DFT results

Sn2GeSTe2 (P3m1), at 2 GPa by HSE => computed smallest direct gap 0.458 eV
GaSeCl (P21/m) by DD-PBE0 => computed smallest direct gap 4.144 eV
PtCuPS2 (Cmc21) by HISS+SOC => computed smallest direct gap 1.685 eV
LaInOSe2 (Aem2) by HSE => computed smallest direct gap 1.977 eV